lone Nb adatom at a step of W(110) whose edge runs along a close-packed row
functional: transition-state theory on r2SCAN+rVV10
remark: this method missed its lab check on barriers; the slab's magnetism may be an artefact
rate per path of descending the step by a hop (25 °C): 1.2e-21 s⁻¹
rate per path of descending the step by a hop (100 °C): 6e-15 s⁻¹
rate per path of descending the step by a hop (250 °C): 2.7e-07 s⁻¹
rate per path of descending the step by a hop (400 °C): 0.0047 s⁻¹

lone Ti adatom at a step of Nb(110) whose edge runs along a close-packed row
functional: transition-state theory on r2SCAN+rVV10 with PBEsol's prefactor
remark: this method missed its lab check on barriers; functionals disagree on its spin; the slab's magnetism may be an artefact
rate per path of descending the step by a hop (25 °C): 1.1e-07 s⁻¹
rate per path of descending the step by a hop (100 °C): 0.00093 s⁻¹
rate per path of descending the step by a hop (250 °C): 28 s⁻¹
rate per path of descending the step by a hop (400 °C): 8700 s⁻¹

lone Pt adatom at a square-microfaceted A step on Ti(0001)
functional: transition-state theory on r2SCAN+rVV10 with PBEsol's prefactor
remark: this method missed its lab check on barriers; the search for paths was incomplete
rate per path of descending the step by a hop (25 °C): 7.8e-10 s⁻¹
rate per path of descending the step by a hop (100 °C): 1.5e-05 s⁻¹
rate per path of descending the step by a hop (250 °C): 1.2 s⁻¹
rate per path of descending the step by a hop (400 °C): 610 s⁻¹

single Au adatom at a close-packed step of fcc Co(100)
functional: transition-state theory on RPBE
remark: the same calculation in r2SCAN+rVV10 missed its lab check on barriers
rate per path of descending the step by a hop (25 °C): 8600 s⁻¹
rate per path of descending the step by a hop (100 °C): 380000 s⁻¹
rate per path of descending the step by a hop (250 °C): 2.9e+07 s⁻¹
rate per path of descending the step by a hop (400 °C): 3.2e+08 s⁻¹

one adsorbed manganese atom at a step with a triangular microfacet (B type) on the (111) surface of silver
functional: transition-state theory on r2SCAN+rVV10
remark: this method missed its lab check on barriers
rate per path of descending the step by a hop (25 °C): 240000 s⁻¹
rate per path of descending the step by a hop (100 °C): 5.8e+06 s⁻¹
rate per path of descending the step by a hop (250 °C): 2.2e+08 s⁻¹
rate per path of descending the step by a hop (400 °C): 1.7e+09 s⁻¹

single Ir adatom at an Sb-substituted B-type step of Ir(111), with every second edge atom replaced by Sb
functional: transition-state theory on r2SCAN+rVV10
remark: this method missed its lab check on barriers; the search for paths was incomplete; the adatom is metastable, as it's lower once it enters or rearranges the surface; a saddle lies slightly off the traced path; the added element's arrangement is assumed
rate per path of descending the step by a hop (25 °C): 8.9e-07 s⁻¹

one adsorbed hafnium atom at a step with a triangular microfacet (B type) on the (111) surface of copper
functional: transition-state theory on r2SCAN+rVV10
remark: this method missed its lab check on barriers; the adatom is metastable, as it's lower once it enters or rearranges the surface
rate per path of descending the step by a hop (25 °C): 4.2e-09 s⁻¹
rate per path of descending the step by a hop (100 °C): 5.4e-05 s⁻¹
rate per path of descending the step by a hop (250 °C): 2.6 s⁻¹
rate per path of descending the step by a hop (400 °C): 1000 s⁻¹

lone Cu adatom at a step of V(110) whose edge runs along a close-packed row
functional: transition-state theory on PBEsol
remark: the same calculation in r2SCAN+rVV10 missed its lab check on barriers
rate per path of descending the step by a hop (25 °C): 0.23 s⁻¹
rate per path of descending the step by a hop (100 °C): 91 s⁻¹
rate per path of descending the step by a hop (250 °C): 86000 s⁻¹
rate per path of descending the step by a hop (400 °C): 3.8e+06 s⁻¹

lone Fe adatom at a step of Mo(110) whose edge runs along a close-packed row
functional: transition-state theory on r2SCAN+rVV10
remark: this method missed its lab check on barriers; the slab's magnetism may be an artefact
rate per path of descending the step by a hop (25 °C): 5.1e-05 s⁻¹
rate per path of descending the step by a hop (100 °C): 0.12 s⁻¹
rate per path of descending the step by a hop (250 °C): 850 s⁻¹
rate per path of descending the step by a hop (400 °C): 110000 s⁻¹

a single In adatom at a B step (with a triangular microfacet) of Au(111)
functional: transition-state theory on PBEsol with r2SCAN+rVV10's prefactor
remark: the same calculation in r2SCAN+rVV10 missed its lab check on barriers
rate per path of descending the step by a hop (25 °C): 4.5e+08 s⁻¹
rate per path of descending the step by a hop (100 °C): 2e+09 s⁻¹
rate per path of descending the step by a hop (250 °C): 1.1e+10 s⁻¹
rate per path of descending the step by a hop (400 °C): 3e+10 s⁻¹

one adsorbed zinc atom at a step with a triangular microfacet (B type) on the (111) surface of rhodium
functional: transition-state theory on PBEsol
remark: the same calculation in r2SCAN+rVV10 missed its lab check on barriers
rate per path of descending the step by a hop (25 °C): 180000 s⁻¹
rate per path of descending the step by a hop (100 °C): 4.8e+06 s⁻¹
rate per path of descending the step by a hop (250 °C): 2.1e+08 s⁻¹
rate per path of descending the step by a hop (400 °C): 1.7e+09 s⁻¹

lone Sb adatom at a step of Pt(100) whose edge runs along a close-packed row
functional: transition-state theory on r2SCAN+rVV10
remark: this method missed its lab check on barriers; the program warned about an electronic state
rate per path of descending the step by a hop (25 °C): 9.2e-10 s⁻¹
rate per path of descending the step by a hop (100 °C): 1.9e-05 s⁻¹
rate per path of descending the step by a hop (250 °C): 1.5 s⁻¹
rate per path of descending the step by a hop (400 °C): 800 s⁻¹